compound & symmetry & functional & result \\
\hline
SiO2: α-quartz with 2 H added, in charge state +2, structure 8b0bdd & - & r2SCAN & energy relative to the starting structure -0.88 eV \\
Sr2BiTaO6 & R3 & r2SCAN & ρ 7.29 g/cm3; cohesive energy 5.84 eV per atom \\
Sr3GaP3 & Cmce & r2SCAN & E_f -1.2 eV per atom \\
HfPd & Cmcm & r2SCAN & net spin moment 0.0 Bohr magnetons per atom \\